Q: What does HSE06@PBE give for the (110) surface of GeSiO4 in C2221 (15.2 Å film)?
A: The calculated lowest direct bandgap is 6.037 eV.

Q: What does WC give for ordered Ag5PS4I1.5Cl0.5 in Cm (remark: doubtful: it includes the strain energy of another functional's geometry)?
A: The alloy formation enthalpy from the Amm2 parent compounds Ag5PS4Cl2 and Ag5PS4I2 is -2.6 meV atom⁻¹.